First-principles data

We ran binary-encounter-Bethe (BEB) theory on Hartree-Fock orbitals with an ωB97M-V threshold on gaseous SnMe(NMe2)3 (name: tris(dimethylamido)(methyl)tin) (remark: not checked against measurements) and found that its total electron-impact ionization cross section at 50 eV is 28.1 Å², its total electron-impact ionization cross section at 70 eV is 29.8 Å², its total electron-impact ionization cross section at 100 eV is 29.0 Å², its total electron-impact ionization cross section at 200 eV is 23.0 Å², its total electron-impact ionization cross section at 500 eV is 13.4 Å² and its total electron-impact ionization cross section at 1000 eV is 8.12 Å².
When gaseous IrCp2 (name: bis(cyclopentadienyl)iridium) is calculated with binary-encounter-Bethe (BEB) theory on Hartree-Fock orbitals with an ωB97M-V threshold (remark: not checked against measurements; Hartree-Fock's electronic state may differ from DFT's), the total electron-impact ionization cross section at 50 eV is 27.6 Å², the total electron-impact ionization cross section at 70 eV is 28.9 Å², the total electron-impact ionization cross section at 100 eV is 28.0 Å², the total electron-impact ionization cross section at 200 eV is 22.1 Å², the total electron-impact ionization cross section at 500 eV is 13.0 Å² and the total electron-impact ionization cross section at 1000 eV is 7.86 Å².
We ran binary-encounter-Bethe (BEB) theory on Hartree-Fock orbitals with an ωB97M-V threshold on gaseous TaH3 (name: tantalum trihydride) (remark: not checked against measurements; Hartree-Fock's electronic state may differ from DFT's) and found that its total electron-impact ionization cross section at 50 eV is 7.24 Å², its total electron-impact ionization cross section at 70 eV is 7.20 Å², its total electron-impact ionization cross section at 100 eV is 6.70 Å², its total electron-impact ionization cross section at 200 eV is 5.04 Å², its total electron-impact ionization cross section at 500 eV is 2.85 Å² and its total electron-impact ionization cross section at 1000 eV is 1.71 Å².
We ran binary-encounter-Bethe (BEB) theory on Hartree-Fock orbitals with an ωB97M-V threshold on gaseous WCp2 (name: bis(cyclopentadienyl)tungsten) (remark: not checked against measurements; Hartree-Fock's electronic state may differ from DFT's) and found that its total electron-impact ionization cross section at 50 eV is 27.0 Å², its total electron-impact ionization cross section at 70 eV is 28.1 Å², its total electron-impact ionization cross section at 100 eV is 27.1 Å², its total electron-impact ionization cross section at 200 eV is 21.2 Å², its total electron-impact ionization cross section at 500 eV is 12.4 Å² and its total electron-impact ionization cross section at 1000 eV is 7.47 Å².
We ran binary-encounter-Bethe (BEB) theory on Hartree-Fock orbitals with an ωB97M-V threshold on gaseous SiMe3 (name: trimethylsilyl radical) (remark: not checked against measurements) and found that its total electron-impact ionization cross section at 50 eV is 12.1 Å², its total electron-impact ionization cross section at 70 eV is 12.5 Å², its total electron-impact ionization cross section at 100 eV is 11.9 Å², its total electron-impact ionization cross section at 200 eV is 9.16 Å², its total electron-impact ionization cross section at 500 eV is 5.23 Å² and its total electron-impact ionization cross section at 1000 eV is 3.13 Å².
When gaseous IrCp(chd) (name: (1,3-cyclohexadiene)(cyclopentadienyl)iridium) is calculated with binary-encounter-Bethe (BEB) theory on Hartree-Fock orbitals with an ωB97M-V threshold (remark: not checked against measurements; Hartree-Fock's electronic state may differ from DFT's), the total electron-impact ionization cross section at 50 eV is 29.4 Å², the total electron-impact ionization cross section at 70 eV is 31.0 Å², the total electron-impact ionization cross section at 100 eV is 30.1 Å², the total electron-impact ionization cross section at 200 eV is 23.9 Å², the total electron-impact ionization cross section at 500 eV is 14.0 Å² and the total electron-impact ionization cross section at 1000 eV is 8.52 Å².
We ran binary-encounter-Bethe (BEB) theory on Hartree-Fock orbitals with an ωB97M-V threshold on gaseous ZrClBr (name: bromochlorozirconium) (remark: not checked against measurements; its ionization threshold is unsure; Hartree-Fock's electronic state may differ from DFT's) and found that its total electron-impact ionization cross section at 50 eV is 11.8 Å², its total electron-impact ionization cross section at 70 eV is 12.0 Å², its total electron-impact ionization cross section at 100 eV is 11.3 Å², its total electron-impact ionization cross section at 200 eV is 8.53 Å², its total electron-impact ionization cross section at 500 eV is 4.84 Å² and its total electron-impact ionization cross section at 1000 eV is 2.90 Å².
When gaseous Hf(OtBu)2 (name: bis(tert-butoxo)hafnium) is calculated with binary-encounter-Bethe (BEB) theory on Hartree-Fock orbitals with an ωB97M-V threshold (remark: not checked against measurements; Hartree-Fock's electronic state may differ from DFT's), the total electron-impact ionization cross section at 50 eV is 26.7 Å², the total electron-impact ionization cross section at 70 eV is 28.4 Å², the total electron-impact ionization cross section at 100 eV is 27.7 Å², the total electron-impact ionization cross section at 200 eV is 22.1 Å², the total electron-impact ionization cross section at 500 eV is 13.1 Å² and the total electron-impact ionization cross section at 1000 eV is 7.95 Å².
We ran binary-encounter-Bethe (BEB) theory on Hartree-Fock orbitals with an ωB97M-V threshold on gaseous SiH2(nBu) (name: butyldihydridosilicon) (remark: not checked against measurements) and found that its total electron-impact ionization cross section at 50 eV is 14.2 Å², its total electron-impact ionization cross section at 70 eV is 14.8 Å², its total electron-impact ionization cross section at 100 eV is 14.2 Å², its total electron-impact ionization cross section at 200 eV is 11.0 Å², its total electron-impact ionization cross section at 500 eV is 6.31 Å² and its total electron-impact ionization cross section at 1000 eV is 3.79 Å².
We ran binary-encounter-Bethe (BEB) theory on Hartree-Fock orbitals with an ωB97M-V threshold on gaseous Ir(C2H4) (name: (ethylene)iridium) (remark: not checked against measurements; Hartree-Fock's electronic state may differ from DFT's) and found that its total electron-impact ionization cross section at 50 eV is 11.6 Å², its total electron-impact ionization cross section at 70 eV is 12.0 Å², its total electron-impact ionization cross section at 100 eV is 11.6 Å², its total electron-impact ionization cross section at 200 eV is 9.14 Å², its total electron-impact ionization cross section at 500 eV is 5.37 Å² and its total electron-impact ionization cross section at 1000 eV is 3.26 Å².
We ran binary-encounter-Bethe (BEB) theory on Hartree-Fock orbitals with an ωB97M-V threshold on gaseous Si(NH3) (name: amminesilicon) (remark: not checked against measurements) and found that its total electron-impact ionization cross section at 50 eV is 8.66 Å², its total electron-impact ionization cross section at 70 eV is 8.30 Å², its total electron-impact ionization cross section at 100 eV is 7.48 Å², its total electron-impact ionization cross section at 200 eV is 5.39 Å², its total electron-impact ionization cross section at 500 eV is 2.96 Å² and its total electron-impact ionization cross section at 1000 eV is 1.75 Å².
We ran binary-encounter-Bethe (BEB) theory on Hartree-Fock orbitals with an ωB97M-V threshold on gaseous AlH(iPr) (name: hydrido(isopropyl)aluminium) (remark: not checked against measurements) and found that its total electron-impact ionization cross section at 50 eV is 12.0 Å², its total electron-impact ionization cross section at 70 eV is 12.2 Å², its total electron-impact ionization cross section at 100 eV is 11.6 Å², its total electron-impact ionization cross section at 200 eV is 8.80 Å², its total electron-impact ionization cross section at 500 eV is 5.00 Å² and its total electron-impact ionization cross section at 1000 eV is 2.99 Å².
We ran binary-encounter-Bethe (BEB) theory on Hartree-Fock orbitals with an ωB97M-V threshold on gaseous SiH(NMe2)2 (name: bis(dimethylamido)hydridosilicon) (remark: not checked against measurements) and found that its total electron-impact ionization cross section at 50 eV is 17.9 Å², its total electron-impact ionization cross section at 70 eV is 19.0 Å², its total electron-impact ionization cross section at 100 eV is 18.4 Å², its total electron-impact ionization cross section at 200 eV is 14.5 Å², its total electron-impact ionization cross section at 500 eV is 8.45 Å² and its total electron-impact ionization cross section at 1000 eV is 5.11 Å².
When gaseous SiMe2(nBu) (name: butyldimethylsilicon) is calculated with binary-encounter-Bethe (BEB) theory on Hartree-Fock orbitals with an ωB97M-V threshold (remark: not checked against measurements), the total electron-impact ionization cross section at 50 eV is 19.2 Å², the total electron-impact ionization cross section at 70 eV is 20.1 Å², the total electron-impact ionization cross section at 100 eV is 19.4 Å², the total electron-impact ionization cross section at 200 eV is 15.1 Å², the total electron-impact ionization cross section at 500 eV is 8.69 Å² and the total electron-impact ionization cross section at 1000 eV is 5.23 Å².
When gaseous Nb(NtBu)Br2 (name: dibromo(tert-butylimido)niobium) is calculated with binary-encounter-Bethe (BEB) theory on Hartree-Fock orbitals with an ωB97M-V threshold (remark: not checked against measurements; Hartree-Fock's electronic state may differ from DFT's), the total electron-impact ionization cross section at 50 eV is 23.2 Å², the total electron-impact ionization cross section at 70 eV is 24.3 Å², the total electron-impact ionization cross section at 100 eV is 23.4 Å², the total electron-impact ionization cross section at 200 eV is 18.2 Å², the total electron-impact ionization cross section at 500 eV is 10.6 Å² and the total electron-impact ionization cross section at 1000 eV is 6.37 Å².
When gaseous Ir(dmae) (name: (2-dimethylaminoethoxo)iridium) is calculated with binary-encounter-Bethe (BEB) theory on Hartree-Fock orbitals with an ωB97M-V threshold (remark: not checked against measurements; Hartree-Fock's electronic state may differ from DFT's), the total electron-impact ionization cross section at 50 eV is 21.0 Å², the total electron-impact ionization cross section at 70 eV is 22.2 Å², the total electron-impact ionization cross section at 100 eV is 21.6 Å², the total electron-impact ionization cross section at 200 eV is 17.4 Å², the total electron-impact ionization cross section at 500 eV is 10.3 Å² and the total electron-impact ionization cross section at 1000 eV is 6.27 Å².
We ran binary-encounter-Bethe (BEB) theory on Hartree-Fock orbitals with an ωB97M-V threshold on gaseous ZrMe (name: methylzirconium) (remark: not checked against measurements; Hartree-Fock's electronic state may differ from DFT's; a ground state's spin is unsure) and found that its total electron-impact ionization cross section at 50 eV is 9.64 Å², its total electron-impact ionization cross section at 70 eV is 9.46 Å², its total electron-impact ionization cross section at 100 eV is 8.73 Å², its total electron-impact ionization cross section at 200 eV is 6.50 Å², its total electron-impact ionization cross section at 500 eV is 3.67 Å² and its total electron-impact ionization cross section at 1000 eV is 2.19 Å².
When gaseous HfF(NMe2)2 (name: bis(dimethylamido)fluorohafnium) is calculated with binary-encounter-Bethe (BEB) theory on Hartree-Fock orbitals with an ωB97M-V threshold (remark: not checked against measurements; Hartree-Fock's electronic state may differ from DFT's), the total electron-impact ionization cross section at 50 eV is 19.0 Å², the total electron-impact ionization cross section at 70 eV is 20.3 Å², the total electron-impact ionization cross section at 100 eV is 20.0 Å², the total electron-impact ionization cross section at 200 eV is 16.2 Å², the total electron-impact ionization cross section at 500 eV is 9.67 Å² and the total electron-impact ionization cross section at 1000 eV is 5.90 Å².
When gaseous ZnCl(iPr-amd) (name: chloro(N,N'-diisopropylacetamidinato)zinc) is calculated with binary-encounter-Bethe (BEB) theory on Hartree-Fock orbitals with an ωB97M-V threshold (remark: not checked against measurements), the total electron-impact ionization cross section at 50 eV is 26.8 Å², the total electron-impact ionization cross section at 70 eV is 28.9 Å², the total electron-impact ionization cross section at 100 eV is 28.5 Å², the total electron-impact ionization cross section at 200 eV is 23.1 Å², the total electron-impact ionization cross section at 500 eV is 14.0 Å² and the total electron-impact ionization cross section at 1000 eV is 8.60 Å².
When gaseous RuH(CO)4 (name: tetracarbonylhydridoruthenium) is calculated with binary-encounter-Bethe (BEB) theory on Hartree-Fock orbitals with an ωB97M-V threshold (remark: not checked against measurements; Hartree-Fock's electronic state may differ from DFT's), the total electron-impact ionization cross section at 50 eV is 12.8 Å², the total electron-impact ionization cross section at 70 eV is 14.4 Å², the total electron-impact ionization cross section at 100 eV is 14.8 Å², the total electron-impact ionization cross section at 200 eV is 12.8 Å², the total electron-impact ionization cross section at 500 eV is 8.01 Å² and the total electron-impact ionization cross section at 1000 eV is 4.99 Å².
We ran binary-encounter-Bethe (BEB) theory on Hartree-Fock orbitals with an ωB97M-V threshold on gaseous Mn(allyl)2 (name: bis(allyl)manganese) (remark: not checked against measurements; Hartree-Fock's electronic state may differ from DFT's; a ground state's spin is unsure) and found that its total electron-impact ionization cross section at 50 eV is 17.0 Å², its total electron-impact ionization cross section at 70 eV is 18.0 Å², its total electron-impact ionization cross section at 100 eV is 17.6 Å², its total electron-impact ionization cross section at 200 eV is 14.2 Å², its total electron-impact ionization cross section at 500 eV is 8.51 Å² and its total electron-impact ionization cross section at 1000 eV is 5.21 Å².
When gaseous BMe(OH) (name: hydroxo(methyl)boron) is calculated with binary-encounter-Bethe (BEB) theory on Hartree-Fock orbitals with an ωB97M-V threshold (remark: not checked against measurements), the total electron-impact ionization cross section at 50 eV is 6.15 Å², the total electron-impact ionization cross section at 70 eV is 6.60 Å², the total electron-impact ionization cross section at 100 eV is 6.49 Å², the total electron-impact ionization cross section at 200 eV is 5.23 Å², the total electron-impact ionization cross section at 500 eV is 3.11 Å² and the total electron-impact ionization cross section at 1000 eV is 1.90 Å².
When gaseous SiCl(NH2)2 (name: diamidochlorosilicon) is calculated with binary-encounter-Bethe (BEB) theory on Hartree-Fock orbitals with an ωB97M-V threshold (remark: not checked against measurements), the total electron-impact ionization cross section at 50 eV is 10.6 Å², the total electron-impact ionization cross section at 70 eV is 11.2 Å², the total electron-impact ionization cross section at 100 eV is 10.8 Å², the total electron-impact ionization cross section at 200 eV is 8.47 Å², the total electron-impact ionization cross section at 500 eV is 4.92 Å² and the total electron-impact ionization cross section at 1000 eV is 2.97 Å².
When gaseous LaCp3 (name: tris(cyclopentadienyl)lanthanum) is calculated with binary-encounter-Bethe (BEB) theory on Hartree-Fock orbitals with an ωB97M-V threshold (remark: not checked against measurements; its ionization threshold is unsure; Hartree-Fock's electronic state may differ from DFT's), the total electron-impact ionization cross section at 50 eV is 35.8 Å², the total electron-impact ionization cross section at 70 eV is 37.7 Å², the total electron-impact ionization cross section at 100 eV is 36.4 Å², the total electron-impact ionization cross section at 200 eV is 28.6 Å², the total electron-impact ionization cross section at 500 eV is 16.7 Å² and the total electron-impact ionization cross section at 1000 eV is 10.1 Å².